DFT results

PET-OMAD-S (machine-learned potential) predicts that orthorhombic V2MoAl (Ama2, no. 40) has a formation energy of -0.20 eV/atom.